| crystal | case | method | remark | result |
|---|---|---|---|---|
| clean 2×1-reconstructed Si(001) surface | band of the rock of SiH3 bonded to Si (the lower in wavenumber of 2 such; one mode per cell) at the reacting site after the step Si2H6(g) → Si2H5* + H* (at the two atoms of one dimer (bare Si and bare C)), cell covering 2.4 square nanometres | r²SCAN+rVV10 | the product may have lower forms | assigned motion's contribution to the vibrational band 64 % |
| CO₂* dissociation to CO* + O* at the (111) surface of nickel | - | rev-vdW-DF2 | not checked against measurements | reaction energy E_rxn, non-interacting separate adsorbates -1.13 eV |
| sinoite (disilicon dinitride oxide) | Ni interstitial defect | r²SCAN | - | Ni–O nearest-neighbour bond length for charge +2 2.13 Å; Ni–N nearest-neighbour bond length for charge +1 2.07 Å; Ni–N nearest-neighbour bond length for charge 0 1.92 Å; Ni–N nearest-neighbour bond length for charge -1 1.97 Å; Ni–N nearest-neighbour bond length for charge -2 1.99 Å |
| substitutional S at a site 3.0 Å below the Mo(100) surface | - | RPBE on rescaled rev-vdW-DF2 geometries | the same calculation in rev-vdW-DF2 missed its lab check on pure metals | substitution energy of S for Mo (S referenced to gas-phase H₂S minus H₂, Mo to solid Mo) 1.42 eV; segregation energy relative to the equivalent site 4.6 Å below the surface (negative if this site is favored) -0.77 eV |
| a-In–Ga–Zn–O with cation ratio In:Ga:Zn = 4:1:1 | Zn atom (bonded to 4 O at 1.97 to 2.02 Å), no defects, quench #1 | LAK on r²SCAN geometries | such values missed their lab check; a learned potential made the glass | ⁶⁷Zn quadrupolar coupling constant C_Q -10.6 MHz |
| methylated amorphous SiO2 (a model of SiOCH), with 2.8 Si-CH3 and 1.4 OH per nm² | reaction OctSH → C8H17S* + H* (by S-H scission, opening one of the surface's Si-O bonds; OctSH = 1-octanethiol), 2.90 nm² cell | optB88-vdW//r²SCAN+rVV10 | not checked against measurements; one patch of a glass that a learned potential made; the slab may have a lower form | reaction energy with the products still adsorbed, referenced to the separated reactants -0.69 eV |
| the gas-phase reaction Ba(acac)2 → Ba(acac) + acac | acac: acetylacetonato | a collision-limit estimate on CCSD(T)//PBE0-D3(BJ) | not checked against measurements | upper-limit estimate of log10(k∞ / s⁻¹) at T = 200 °C -31.7; upper-limit estimate of log10(k∞ / s⁻¹) at T = 300 °C -22.6; upper-limit estimate of log10(k∞ / s⁻¹) at T = 400 °C -16.3 |
| rutile germanium oxide | Si-for-Ge substitution, charge state 0, orientational average | HSE06 (partly with r²SCAN force constants) + T-matrix and Boltzmann transport | the same calculation in r2SCAN missed its lab check | lattice heat conductivity for 1 × 10¹⁷ defects per cubic centimetre at room temperature 52.5 W m-1 K-1; κph (T = 300 K, n_def = 1 × 10¹⁸ cm⁻³) 52.4 W m-1 K-1; kL (300 K, defect conc. 1e19 cm⁻³) 52.0 W m-1 K-1; phonon thermal conductivity at room temperature and a defect density of 1 × 10²⁰ cm⁻³ 48.7 W m-1 K-1; lattice thermal conductivity κL (300 K, 1e21 defects/cm³) 34.8 W m-1 K-1 |
| Si DB backed by three O atoms near the Si₀.₇₅Ge₀.₂₅(001)/SiO₂ interface, Si₀.₇₅Ge₀.₂₅ strained to Si | 3.6 Å into the amorphous SiO2 from interface 2, Fermi level at the VBM of Si0.75Ge0.25, against H2 molecules | r²SCAN | one site in one model; not checked against measurements | defect formation energy with the hydrogen-passivated site as the starting structure, charge +1 2.38 eV; defect formation energy with the hydrogen-passivated site as the starting structure, charge 0 1.88 eV |
| gaseous SnMeI | name: iodo(methyl)tin | ωB97M-V//ωB97X-D3(BJ) | - | weight of Sn-centered 5p orbitals in the vertical-ionization hole orbital 28 %; weight of I-centered 5p orbitals in the vertical-ionization hole orbital 28 %; weight of C-centered 2p orbitals in the vertical-ionization hole orbital 19 %; weight of Sn-centered 5s orbitals in the vertical-ionization hole orbital 18 %; rms radius of the hole orbital for vertical ionization 2.2 Å |
| the second intermediate in the aqueous cleavage of the Si-Si bond of Si(OH)3-SiH3 (a cluster model of silicon) by F⁻ | no further explicit waters, etchant at 1 mol/L, associative path; at this point: with the bond broken and a new group on the center | ωB97M-V/SMD//B3LYP-D4 | - | IAO-derived charge of the silicon center 2.00 e; IAO atomic charge on the departing Si atom -0.26 e; Si-F Wiberg bond order (new bond) 0.61 |
| bare Cu(111) | H2O adsorbed on a full inhibitor layer of pivalic acid (bound by tBuCOOH → C5H9O2* + ½ H2; 3.4 per nm²), 1.48 nm² cell | rev-vdW-DF2//r²SCAN+rVV10 | r2SCAN+rVV10 missed its lab check on layers' densities and losses | non-dissociative adsorption energy (negative if bound) -0.99 eV |